Simulation summary

At the WC level, the (110) surface of CsCl-type RhIn [Pm-3m] (11.3 Å film) (remark: doubtful: it includes the strain energy of another functional's geometry) shows a surface energy γ of 1.2 J m-2.